Within r2SCAN+rVV10//rev-vdW-DF2, an adlayer of atomic N on Al/Ir-terminated IrAl(110) (1.02 nm² cell) (remark: not checked against measurements; the surface itself rearranges; lies above a mixture of thinner and denser layers in rev-vdW-DF2) is found to have an average formation energy per adsorbate at a coverage of 7.8 nm⁻², relative to gas-phase N2 of 0.21 eV and an average formation energy per adsorbate at a coverage of 9.8 nm⁻², relative to gas-phase N2 of 0.26 eV. F-covered Ti5Si3(0001) surface with Si/Ti termination (atomic F adlayer) (slab cell with a surface area of 1.44 nm²) was studied in r2SCAN+rVV10//rev-vdW-DF2 (remark: not checked against measurements; the surface itself rearranges; at best metastable in rev-vdW-DF2; run without spin, with rev-vdW-DF2's change with spin added; the program warned about an electronic state; may be far too high, as forms that rebuild the surface were set aside), where its average formation energy per adsorbate at a coverage of 18.1 nm⁻², relative to gas-phase F2 equals -3.96 eV. atomic oxygen adsorbed as a layer on Al-terminated Al3Ta(110) (slab cell with a surface area of 1.4 nm²) was studied in r2SCAN+rVV10//rev-vdW-DF2 (remark: not checked against measurements; the surface itself rearranges; at best metastable in rev-vdW-DF2; lies above a mixture of thinner and denser layers in rev-vdW-DF2; may be far too high, as forms that rebuild the surface were set aside), where its average formation energy per adsorbate at a coverage of 18.6 nm⁻², relative to gas-phase O2 equals -4.33 eV and its average formation energy per adsorbate at a coverage of 19.4 nm⁻², relative to gas-phase O2 equals -4.34 eV. Within r2SCAN+rVV10//rev-vdW-DF2, an adlayer of TiCp on Al-terminated γ-TiAl(110) (slab cell with a surface area of 1.83 nm²) (remark: not checked against measurements; the energy of spin polarization is rev-vdW-DF2's; the program warned about an electronic state; the slab's lower magnetic state isn't used) is found to have an average formation energy per adsorbate with respect to solid Ti, CH4 gas and H2 gas, 4.4 adsorbates/nm² of 4.92 eV. an adlayer of atomic C on Ru(10-11) (0.93 nm² cell) was studied in optB88-vdW//rev-vdW-DF2 (remark: the surface itself rearranges), where its adsorbate formation energy averaged over the layer, 11.9 nm⁻², with chemical potentials set by CH4(g) and H2(g) equals 1.68 eV, its adsorbate formation energy averaged over the layer, 13.0 nm⁻², with chemical potentials set by CH4(g) and H2(g) equals 1.70 eV and its adsorbate formation energy averaged over the layer, 15.1 nm⁻², with chemical potentials set by CH4(g) and H2(g) equals 1.79 eV. an adlayer of atomic Cl on Pt(111) (1.29 nm² cell) was studied in optB88-vdW//rev-vdW-DF2 (remark: the surface itself rearranges; lies above a mixture of thinner and denser layers in rev-vdW-DF2), where its average formation energy per adsorbate at a coverage of 12.4 nm⁻², relative to gas-phase Cl2 equals -0.69 eV. Within rev-vdW-DF2, atomic niobium adsorbed as a layer on Si-terminated NbSi2(10-12) (slab cell with a surface area of 1.53 nm²) (remark: not checked against measurements) is found to have an average formation energy per adsorbate with respect to solid Nb, 0.7 adsorbates/nm² of 0.34 eV. NH2 adlayer/TiSi(210) (Si-terminated, b < c < a) (slab cell with a surface area of 0.97 nm²) was studied in optB88-vdW//rev-vdW-DF2 (remark: not checked against measurements; lies above a mixture of thinner and denser layers in rev-vdW-DF2), where its adsorbate formation energy averaged over the layer, 10.3 nm⁻², with chemical potentials set by NH3(g) and H2(g) equals -0.35 eV. Within rev-vdW-DF2, HCOO/Rh(211) (slab cell with a surface area of 1.07 nm²) is found to have a ΔE_f per adsorbate at θ = 7.5 nm⁻² (ref. H2O(g), CH4(g), H2(g)) of 1.26 eV, a ΔE_f per adsorbate at θ = 8.4 nm⁻² (ref. H2O(g), CH4(g), H2(g)) of 1.41 eV, a ΔE_f per adsorbate at θ = 9.4 nm⁻² (ref. H2O(g), CH4(g), H2(g)) of 1.66 eV and a ΔE_f per adsorbate at θ = 11.2 nm⁻² (ref. H2O(g), CH4(g), H2(g)) of 2.01 eV. silicon adlayer on silicon-terminated NiSi2(111) (slab cell with a surface area of 1.15 nm²) was studied in optB88-vdW//rev-vdW-DF2 (remark: not checked against measurements), where its adsorbate formation energy averaged over the layer, 0.9 nm⁻², with chemical potentials set by SiH4(g) and H2(g) equals -0.09 eV, its adsorbate formation energy averaged over the layer, 2.6 nm⁻², with chemical potentials set by SiH4(g) and H2(g) equals -0.04 eV, its adsorbate formation energy averaged over the layer, 7.8 nm⁻², with chemical potentials set by SiH4(g) and H2(g) equals 0.02 eV and its adsorbate formation energy averaged over the layer, 15.6 nm⁻², with chemical potentials set by SiH4(g) and H2(g) equals 0.03 eV. Within rev-vdW-DF2, atomic titanium adsorbed as a layer on Al-terminated Al3Ti(110) (slab cell with a surface area of 1.4 nm²) (remark: not checked against measurements; lies above a mixture of thinner and denser layers in rev-vdW-DF2; the program warned about an electronic state) is found to have an average formation energy per adsorbate with respect to solid Ti, 2.9 adsorbates/nm² of 0.50 eV, an average formation energy per adsorbate with respect to solid Ti, 4.3 adsorbates/nm² of 0.53 eV, an average formation energy per adsorbate with respect to solid Ti, 11.4 adsorbates/nm² of 0.33 eV, an average formation energy per adsorbate with respect to solid Ti, 12.9 adsorbates/nm² of 0.32 eV and an average formation energy per adsorbate with respect to solid Ti, 15.7 adsorbates/nm² of 0.29 eV. an adlayer of CoCp on Co(0001) (slab cell with a surface area of 1.33 nm²) was studied in rev-vdW-DF2 (remark: not checked against measurements; at best metastable in rev-vdW-DF2), where its average formation energy per adsorbate with respect to solid Co, CH4 gas and H2 gas, 3.8 adsorbates/nm² equals 5.47 eV. an adlayer of OH on Sc/Si-terminated ScSi(010) (axes c < a < b) (1.16 nm² cell) was studied in RPBE//rev-vdW-DF2 (remark: not checked against measurements; lies above a mixture of thinner and denser layers in rev-vdW-DF2), where its adsorbate formation energy averaged over the layer, 5.2 nm⁻², with chemical potentials set by H2O(g) and H2(g) equals -1.34 eV. an adlayer of iPr-amd on Cu(111) (1.41 nm² cell, iPr-amd: N,N'-diisopropylacetamidinate) was studied in rev-vdW-DF2 (remark: not checked against measurements), where its ΔE_f per adsorbate at θ = 0.7 nm⁻² (ref. CH4(g), NH3(g), H2(g)) equals 6.01 eV, its ΔE_f per adsorbate at θ = 1.4 nm⁻² (ref. CH4(g), NH3(g), H2(g)) equals 5.97 eV and its ΔE_f per adsorbate at θ = 2.1 nm⁻² (ref. CH4(g), NH3(g), H2(g)) equals 6.54 eV. Within r2SCAN+rVV10//rev-vdW-DF2, OH/Mo3Si(110) adlayer system with Si termination (slab cell with a surface area of 1.35 nm²) (remark: not checked against measurements; lies above a mixture of thinner and denser layers in rev-vdW-DF2) is found to have an adsorbate formation energy averaged over the layer, 3.0 nm⁻², with chemical potentials set by H2O(g) and H2(g) of -0.89 eV and an adsorbate formation energy averaged over the layer, 5.9 nm⁻², with chemical potentials set by H2O(g) and H2(g) of -0.90 eV. Within r2SCAN+rVV10//rev-vdW-DF2, SiH3/Ni(111) (slab cell with a surface area of 0.85 nm²) (remark: not checked against measurements) is found to have an adsorbate formation energy averaged over the layer, 1.2 nm⁻², with chemical potentials set by SiH4(g) and H2(g) of -1.86 eV, an adsorbate formation energy averaged over the layer, 2.4 nm⁻², with chemical potentials set by SiH4(g) and H2(g) of -1.86 eV, an adsorbate formation energy averaged over the layer, 3.5 nm⁻², with chemical potentials set by SiH4(g) and H2(g) of -1.83 eV and an adsorbate formation energy averaged over the layer, 4.7 nm⁻², with chemical potentials set by SiH4(g) and H2(g) of -1.73 eV. an adlayer of NH2 on Mo(321) (1.11 nm² cell) was studied in RPBE//rev-vdW-DF2, where its adsorbate formation energy averaged over the layer, 12.6 nm⁻², with chemical potentials set by NH3(g) and H2(g) equals -0.30 eV and its adsorbate formation energy averaged over the layer, 16.2 nm⁻², with chemical potentials set by NH3(g) and H2(g) equals 0.09 eV. Within r2SCAN+rVV10//rev-vdW-DF2, an adlayer of NH on Si-terminated hexagonal MoSi2(10-11) (1.07 nm² cell) (remark: not checked against measurements; the surface itself rearranges) is found to have an adsorbate formation energy averaged over the layer, 13.1 nm⁻², with chemical potentials set by NH3(g) and H2(g) of -0.50 eV and an adsorbate formation energy averaged over the layer, 15.9 nm⁻², with chemical potentials set by NH3(g) and H2(g) of -0.43 eV. an adlayer of N(CH3)2 on Si-terminated TaSi2(10-12) (1.53 nm² cell) was studied in r2SCAN+rVV10//rev-vdW-DF2 (remark: not checked against measurements; the surface itself rearranges; a forced packing, past saturation), where its ΔE_f per adsorbate at θ = 6.5 nm⁻² (ref. CH4(g), NH3(g), H2(g)) equals 2.05 eV. the OH overlayer on NiSi(010) (mixed Ni/Si termination, b < a < c) (slab cell with a surface area of 1.16 nm²) was studied in rev-vdW-DF2 (remark: not checked against measurements; lies above a mixture of thinner and denser layers in rev-vdW-DF2), where its adsorbate formation energy averaged over the layer, 3.5 nm⁻², with chemical potentials set by H2O(g) and H2(g) equals -1.32 eV and its adsorbate formation energy averaged over the layer, 5.2 nm⁻², with chemical potentials set by H2O(g) and H2(g) equals -1.34 eV. Within RPBE//rev-vdW-DF2, a layer of adsorbed SiH on the Si-terminated PtSi(011) slab (axes labelled so that b < a < c) (slab cell with a surface area of 1.58 nm²) (remark: not checked against measurements) is found to have an adsorbate formation energy averaged over the layer, 0.6 nm⁻², with chemical potentials set by SiH4(g) and H2(g) of 0.08 eV, an adsorbate formation energy averaged over the layer, 2.5 nm⁻², with chemical potentials set by SiH4(g) and H2(g) of -0.16 eV, an adsorbate formation energy averaged over the layer, 5.1 nm⁻², with chemical potentials set by SiH4(g) and H2(g) of -0.13 eV, an adsorbate formation energy averaged over the layer, 7.6 nm⁻², with chemical potentials set by SiH4(g) and H2(g) of -0.11 eV, an adsorbate formation energy averaged over the layer, 10.1 nm⁻², with chemical potentials set by SiH4(g) and H2(g) of -0.08 eV and an adsorbate formation energy averaged over the layer, 11.4 nm⁻², with chemical potentials set by SiH4(g) and H2(g) of 0.02 eV. Within rev-vdW-DF2, an adlayer of atomic O on Si-terminated tetragonal WSi2(112) (1.24 nm² cell) (remark: not checked against measurements; the surface itself rearranges; at best metastable in rev-vdW-DF2; may be far too high, as forms that rebuild the surface were set aside) is found to have an average formation energy per adsorbate at a coverage of 19.3 nm⁻², relative to gas-phase O2 of -3.22 eV. Within rev-vdW-DF2, an adlayer of OH on Si-terminated C54-TiSi2(111) (1.36 nm² cell) (remark: not checked against measurements; the surface itself rearranges) is found to have an adsorbate formation energy averaged over the layer, 6.6 nm⁻², with chemical potentials set by H2O(g) and H2(g) of -1.12 eV. Br/W(110) adlayer system with atomic Br (slab cell with a surface area of 1.14 nm²) was studied in rev-vdW-DF2, where its average formation energy per adsorbate at a coverage of 0.9 nm⁻², relative to gas-phase Br2 equals -2.66 eV, its average formation energy per adsorbate at a coverage of 2.6 nm⁻², relative to gas-phase Br2 equals -2.68 eV, its average formation energy per adsorbate at a coverage of 3.5 nm⁻², relative to gas-phase Br2 equals -2.70 eV, its average formation energy per adsorbate at a coverage of 5.3 nm⁻², relative to gas-phase Br2 equals -2.62 eV, its average formation energy per adsorbate at a coverage of 7.0 nm⁻², relative to gas-phase Br2 equals -2.47 eV and its average formation energy per adsorbate at a coverage of 7.9 nm⁻², relative to gas-phase Br2 equals -2.34 eV. Within RPBE//rev-vdW-DF2, an adlayer of CH on Si-terminated Mo5Si3(110) (1.01 nm² cell) (remark: not checked against measurements; the surface itself rearranges) is found to have an adsorbate formation energy averaged over the layer, 13.9 nm⁻², with chemical potentials set by CH4(g) and H2(g) of 2.21 eV and an adsorbate formation energy averaged over the layer, 14.9 nm⁻², with chemical potentials set by CH4(g) and H2(g) of 2.28 eV. Within r2SCAN+rVV10//rev-vdW-DF2, Cl-covered HfN(100) surface with Hf/N termination (atomic Cl adlayer) (slab cell with a surface area of 1.03 nm²) (remark: not checked against measurements; the program warned about an electronic state) is found to have an average formation energy per adsorbate at a coverage of 8.8 nm⁻², relative to gas-phase Cl2 of -3.30 eV, an average formation energy per adsorbate at a coverage of 9.7 nm⁻², relative to gas-phase Cl2 of -3.10 eV and an average formation energy per adsorbate at a coverage of 10.7 nm⁻², relative to gas-phase Cl2 of -2.85 eV. CH3C/CoSi2(111) adlayer system with Si termination (slab cell with a surface area of 1.12 nm²) was studied in rev-vdW-DF2 (remark: not checked against measurements; the surface itself rearranges; lies above a mixture of thinner and denser layers in rev-vdW-DF2), where its adsorbate formation energy averaged over the layer, 2.7 nm⁻², with chemical potentials set by CH4(g) and H2(g) equals 2.38 eV and its adsorbate formation energy averaged over the layer, 4.5 nm⁻², with chemical potentials set by CH4(g) and H2(g) equals 2.34 eV. CH3CH(CH2)CH3 adsorbed on Al/Sc-terminated Al3Sc(111) (slab cell with a surface area of 1.16 nm²) was studied in r2SCAN+rVV10//rev-vdW-DF2 (remark: not checked against measurements; the surface itself rearranges; at best metastable in rev-vdW-DF2; a forced packing, past saturation; may be far too high, as forms that rebuild the surface were set aside), where its adsorbate formation energy averaged over the layer, 6.9 nm⁻², with chemical potentials set by CH4(g) and H2(g) equals 3.81 eV. an adlayer of atomic Cl on Si-terminated ZrSi2(021) (axes c < a < b) (0.92 nm² cell) was studied in optB88-vdW//rev-vdW-DF2 (remark: not checked against measurements; the surface itself rearranges), where its average formation energy per adsorbate at a coverage of 8.7 nm⁻², relative to gas-phase Cl2 equals -2.11 eV. Within RPBE//rev-vdW-DF2, Ti adatom layer on TiN(100) terminated by both N and Ti atoms (slab cell with a surface area of 1.07 nm²) (remark: not checked against measurements; lies above a mixture of thinner and denser layers in rev-vdW-DF2) is found to have an average formation energy per adsorbate with respect to solid Ti, 3.7 adsorbates/nm² of 1.04 eV, an average formation energy per adsorbate with respect to solid Ti, 5.6 adsorbates/nm² of 0.85 eV and an average formation energy per adsorbate with respect to solid Ti, 9.3 adsorbates/nm² of 0.47 eV. Within rev-vdW-DF2, the Si-terminated (210) surface of HfSi (indexed with b < c < a) with a layer of adsorbed N atoms (slab cell with a surface area of 1.07 nm²) (remark: not checked against measurements; the surface itself rearranges; lies above a mixture of thinner and denser layers in rev-vdW-DF2; may be far too high, as forms that rebuild the surface were set aside) is found to have an average formation energy per adsorbate at a coverage of 15.0 nm⁻², relative to gas-phase N2 of -1.13 eV. Within rev-vdW-DF2, an adlayer of CH3O on N-terminated ε-TaN(10-11) (1.12 nm² cell) (remark: not checked against measurements; the surface itself rearranges; a forced packing, past saturation) is found to have a ΔE_f per adsorbate at θ = 11.6 nm⁻² (ref. CH4(g), H2O(g), H2(g)) of 0.05 eV and a ΔE_f per adsorbate at θ = 12.5 nm⁻² (ref. CH4(g), H2O(g), H2(g)) of 0.32 eV.